DFT results

[DFT-PBEsol] rocksalt MgO/BeO (001) superlattice, alternating 2 and 1 cation planes, zero stress (remark: not checked against measurements; the rock-salt cell is probably only metastable; functionals give different forms of the rock-salt cell): ΔE vs. 0.667 rocksalt MgO + 0.333 wurtzite BeO = 376.1 meV per formula unit